First-principles data

Crystal; Symmetry; System; Functional; Remark; Calculated band gap [eV]; experiment
zinc-blende GaP; F-43m; -; PBEsol0; -; 2.91; band gap = 2.25 eV (zincblende, 300 K)
Al4GaInP2As4; Pmm2, no. 25; (2,2) superlattice; PBE0@PBE; doubtful: differences from other cells or methods may come from unequal k-meshes, smearings or other settings; 2.83; -
GaSe; -; isolated sheet, parallel-stacked bilayer, Se on top of Ga; rev-vdW-DF2; -; 1.34; -
epsilon-HfH2; -; -; DFT (PBEsol); -; 0.00; -
Bi2Te3; -; isolated sheet; HSEsol; -; 1.46; -
cubic perovskite ZrSrO3; -; -; LAK; -; 3.99; -
BiSbTe3; -; isolated sheet, two stacked monolayers, same orientation, tellurium above deeper-lying tellurium; PBEsol+D3(BJ); -; 0.41; -
Sn3Mg3S4Se2; P2/m, no. 10; (1,1) superlattice; HSE06 hybrid DFT; -; 0.00; -